DFT results

## Ru$_{48}$Ta$_{12}$N$_{40}$ with an amorphous structure, melted and then quenched
PBEsol results
remark: some light atoms bonded to each other; a learned potential made the glass
shortest d(Ta–Ta): 3.00 angstrom
closest Ta···N contact: 1.91 angstrom
closest Ta···Ru contact: 2.56 angstrom
shortest d(N–N): 1.18 angstrom
closest N···Ru contact: 1.83 angstrom
shortest d(Ru–Ru): 2.41 angstrom